Compound	Space group	Functional	E_form [eV atom⁻¹]
Li₂AgPuBr₈	P1̄	r2SCAN+U	-1.28
CdIn₂TiO₆	R3	DFT-r2SCAN	-2.15
La₃Ir₂Zn	Pnma	DFT-r2SCAN	-0.66
ordered In₀.₅Ga₀.₅S	C2/c	r2SCAN+rVV10	-0.66